Calculated properties

compound, case, method, remark, C_Q(¹⁷O) [MHz]
"InGaZnO4 (amorphous, quench rate = 3 K/ps)", "O atom (bonded to 2 In and 1 Ga; 2.43 Å from the defect) at an O vacancy (charge +2; the missing O was bonded to 2 In and 1 Zn; nearest metals In at 2.2 Å, Zn at 2.5 Å, Ga at 2.9 Å, In at 3.4 Å and Zn at 3.5 Å)", HSE06 on r2SCAN geometries, such values missed their lab check; a learned potential made the glass, 4.75